Calculated properties

Crystal	Case	Method	Remark	Result
amorphous ternary oxide containing indium and gallium in a mole ratio of 2 to 1	O atom (neighbours In at 2.03 Å (which has 5 O), Ga at 2.08 Å (5 O), In at 2.26 Å (6 O), In at 2.33 Å (6 O); 2.65 Å from the defect) at an O vacancy holding one H (charge -1; as H on metal; the missing O was bonded to 2 In and 1 Ga; nearest metals Ga at 1.8 Å, In at 2.0 Å, In at 2.4 Å, In at 3.4 Å and In at 3.5 Å)	LAK on r2SCAN geometries	such values missed their lab check; a learned potential made the glass; it may ionize in a larger cell; metals trap two of the electrons, and in HSE06 such forms are almost never as stable as charge +1; includes a lasting rearrangement of the glass	nuclear quadrupole coupling constant C_Q of ¹⁷O 3.94 MHz; electric-field-gradient (EFG) asymmetry η 0.03
amorphous ternary oxide containing gallium and zinc in a mole ratio of 5 to 1	O atom (of a hydroxyl; neighbours Ga at 1.87 Å (which has 5 O), Ga at 1.94 Å (5 O); H at 0.994 Å; 0.99 Å from the defect) at interstitial H (charge +1; as a hydroxyl; nearest metals Ga at 2.4 Å, Ga at 2.4 Å, Ga at 2.6 Å, Zn at 2.7 Å and Zn at 3.1 Å)	r²SCAN	such values missed their lab check; a learned potential made the glass	nuclear quadrupole coupling constant C_Q of ¹⁷O 6.83 MHz; electric-field-gradient (EFG) asymmetry η 0.42
amorphous ternary oxide containing indium and zinc in a mole ratio of 2 to 1	O atom (of a hydroxyl; neighbours In at 2.07 Å (which has 5 O), In at 2.15 Å (6 O); H at 0.989 Å; 0.99 Å from the defect) at interstitial H (charge +1; as a hydroxyl; nearest metals Zn at 2.4 Å, In at 2.6 Å, In at 2.7 Å, In at 2.7 Å and Zn at 3.0 Å)	r²SCAN	such values missed their lab check; a learned potential made the glass; includes a lasting rearrangement of the glass; the sign means little, as η is near 1	nuclear quadrupole coupling constant C_Q of ¹⁷O 6.04 MHz; electric-field-gradient (EFG) asymmetry η 0.85
amorphous In-Ga-Zn oxide (In:Ga:Zn = 3:2:1)	O atom (bonded to 2 In and 1 Ga; 3.06 Å from the defect) at an O vacancy (charge 0; the missing O was bonded to 3 In and 1 Ga; nearest metals Ga at 1.6 Å, In at 2.0 Å, In at 2.6 Å, In at 2.6 Å and In at 3.6 Å)	LAK on r2SCAN geometries	such values missed their lab check; a learned potential made the glass	nuclear quadrupole coupling constant C_Q of ¹⁷O 5.71 MHz
amorphous ternary oxide containing gallium and zinc in a mole ratio of 1 to 1	O atom (bonded to 1 Ga and 2 Zn at 1.84 to 1.88 Å), quenched structure 3, no defects	r2SCAN with semicore states	such values missed their lab check; a learned potential made the glass	nuclear quadrupole coupling constant C_Q of ¹⁷O 4.95 MHz
amorphous In-Ga-Zn-O (In:Ga:Zn = 1:2:1)	O atom (bonded to 1 In, 1 Ga and 1 Zn at 1.81 to 2.19 Å), quenched structure 7, no defects	r2SCAN with semicore states	such values missed their lab check; a learned potential made the glass	nuclear quadrupole coupling constant C_Q of ¹⁷O 5.24 MHz
amorphous ternary oxide containing gallium and zinc in a mole ratio of 1 to 2	O atom (bonded to 1 Ga and 3 Zn at 1.84 to 2.18 Å), quenched structure 3, no defects	r2SCAN with semicore states	such values missed their lab check; a learned potential made the glass; the sign means little, as η is near 1	nuclear quadrupole coupling constant C_Q of ¹⁷O 2.93 MHz
amorphous In-Zn oxide (In:Zn = 5:1)	O atom (bonded to 3 In and 1 Zn at 2.07 to 2.33 Å), defect-free, quenched sample 3	r2SCAN with semicore states	such values missed their lab check; a learned potential made the glass	nuclear quadrupole coupling constant C_Q of ¹⁷O -1.96 MHz